DFT results

Crystal	Space group	Case	Functional	Remark	Result
CaRhGeSi2	I4mm	neutral Ca vacancy, 25-atom cell	DFT (r2SCAN)	-	DOS near EF (about ±0.4 eV) 0.402 states/eV per atom
Ag3F8	P21/c	-	hybrid DFT (HSE06)	-	DOS near EF (about ±0.4 eV) 0.223 states/eV per atom
Al11 Ga1 Ni8 Pt4	I4/mmm, No. 139	-	DFT (LDA)	-	DOS near EF (about ±0.4 eV) 0.400 states/eV per atom
Pt5Cu7	P3m1	Ga substituting for Pt (site 2 of 5), 20% Ga	rMS-RPBEl	-	DOS near EF (about ±0.4 eV) 0.474 states/eV per atom
TiNbSi4	C2/m	neutral Ti vacancy, 36-atom cell	WC	-	DOS near EF (about ±0.4 eV) 0.335 states/eV per atom
In5 S7	C2/m, No. 12	neutral sulfur vacancy (site 1 of 4), calculated in a cell of 36 atoms	SOGGA	-	DOS near EF (about ±0.4 eV) 0.170 states/eV per atom
Ga1 Ni3 Zn3	R-3m, No. 166	mercury substitutional on gallium, 1/4 substitution	DFT (LDA)	-	DOS near EF (about ±0.4 eV) 0.441 states/eV per atom
Mg3Pt12Bi	P4/mmm	-	hybrid DFT (HSE06)	-	DOS near EF (about ±0.4 eV) 0.523 states/eV per atom
La5 Ru2 Sn1	Fmmm, No. 69	zirconium substitutional on lanthanum (4-fold site), 1/20 substitution	DFT (r2SCAN)	-	DOS near EF (about ±0.4 eV) 0.868 states/eV per atom
Ni1 Pd2 Sc3 Sn3	P-62m, No. 189	neutral scandium vacancy, calculated in a cell of 27 atoms	hybrid DFT (HSE06)	-	DOS near EF (about ±0.4 eV) 0.324 states/eV per atom
orthorhombic platinum silicide	-	rhenium substitutional on platinum, 1/16 substitution	optB86b-vdW	-	DOS near EF (about ±0.4 eV) 0.250 states/eV per atom
In1 Mg9 Sn2	P4/mmm, No. 123	-	hybrid DFT (HSE06)	doubtful	DOS near EF (about ±0.4 eV) 0.305 states/eV per atom
Ca1 Nb1 Ru3 Ta1	I4/mmm, No. 139	-	r2SCAN+SOC	-	DOS near EF (about ±0.4 eV) 0.557 states/eV per atom; excess enthalpy over a mechanical mixture of P4/mmm CaNb2Ru3 and P4/mmm CaTa2Ru3 1.308 meV atom⁻¹
As3 Ra1	C2/m, No. 12	-	r2SCAN+SOC	-	DOS near EF (about ±0.4 eV) 0.092 states/eV per atom
InGa2B2Sb5	Cm	neutral Ga vacancy (site 2 of 2), 30-atom cell	DFT (r2SCAN)	-	DOS near EF (about ±0.4 eV) 0.220 states/eV per atom
Bi1 Hf2 Sb1 Ti2	I4mm, No. 107	gallium substitutional on antimony, 1/5 substitution	DFT (r2SCAN)	-	DOS near EF (about ±0.4 eV) 0.656 states/eV per atom
ordered ScSe0.5S0.5(11-20) surface	P63/mmc, No. 194	film thickness 5.5 Å	hybrid DFT (HSE06)	-	DOS near EF (about ±0.4 eV) 0.333 states/eV per atom
Ga1 Ir4 Ti1 Zn2	P4/mmm, No. 123	zirconium substitutional on titanium, 1/4 substitution	DFT (r2SCAN)	-	DOS near EF (about ±0.4 eV) 0.192 states/eV per atom
Ga1 Ge1 In1 Te3	P3m1, No. 156	-	DFT (r2SCAN)	-	DOS near EF (about ±0.4 eV) 0.363 states/eV per atom
Ca2 P3 Pt7 Sc1	I-4m2, No. 119	neutral phosphorus vacancy (4-fold site), calculated in a cell of 26 atoms	r2SCAN+SOC	-	DOS near EF (about ±0.4 eV) 0.380 states/eV per atom
Ru3Rh2CoAl6	Immm	-	hybrid DFT (HSE06)	-	DOS near EF (about ±0.4 eV) 0.220 states/eV per atom
N2 Y1 Zr1	P4/mmm, No. 123	neutral zirconium on the yttrium site, calculated in a cell of 32 atoms	hybrid DFT (HSE06)	-	DOS near EF (about ±0.4 eV) 0.215 states/eV per atom
Si1 Ta1 V1	P4/nmm, No. 129	-	LAK	-	DOS near EF (about ±0.4 eV) 0.500 states/eV per atom
Al1 N1 Ti2	R3m, No. 160	-	hybrid DFT (HSE06)	-	DOS near EF (about ±0.4 eV) 0.341 states/eV per atom
Co1 Fe6 Ni5 Pt2	Amm2, No. 38	-	DFT (r2SCAN)	-	DOS near EF (about ±0.4 eV) 0.739 states/eV per atom; spin polarisation near the Fermi level -62.94 %; maximum site-projected spin moment 3.154 Bohr magnetons
Pt9 Sb1 Y2	P4/mmm, No. 123	titanium substitutional on yttrium, 1/4 substitution	HSE03	-	DOS near EF (about ±0.4 eV) 0.364 states/eV per atom
ordered NbAs0.125P0.875	Amm2, No. 38	-	r2SCAN+SOC	-	DOS near EF (about ±0.4 eV) 0.240 states/eV per atom
Al1 In2 Te4	I-42m, No. 121	-	optB86b-vdW	-	DOS near EF (about ±0.4 eV) 0.329 states/eV per atom
Hf1 P1 Rh1	P31m, No. 157	neutral hafnium on the rhodium site, calculated in a cell of 27 atoms	r2SCAN+SOC	-	DOS near EF (about ±0.4 eV) 0.440 states/eV per atom
Al8 Co1 Cu2 Ni2 Pt3	I4mm, No. 107	-	GAM	-	DOS near EF (about ±0.4 eV) 0.338 states/eV per atom; spin polarisation near the Fermi level -9.42 %; maximum site-projected spin moment 1.059 Bohr magnetons
Ag1 Ti2	I4/mmm, No. 139	arsenic substitutional on titanium, 1/18 substitution	hybrid DFT (HSE06)	-	DOS near EF (about ±0.4 eV) 0.510 states/eV per atom
Co8 Cr1	I4/mmm, No. 139	iron substitutional on cobalt (next to 11 Co and 1 Cr), 1/24 substitution	DFT (r2SCAN)	doubtful: the cells may be in different spin or electronic states, so their differences needn't come from the stated change	DOS near EF (about ±0.4 eV) 0.946 states/eV per atom; spin polarisation near the Fermi level -16.89 %; M_tot per cell 51.43 Bohr magnetons; maximum site-projected spin moment 2.903 Bohr magnetons